r2SCAN+D3(BJ) run on AgSe3I (Pmna), S substituting for Se (SSe) (3-fold site), substitution level 1/24 (remark: doubtful: it includes the strain energy of another functional's geometry) finished: substitution energy E_sub = 0.00 eV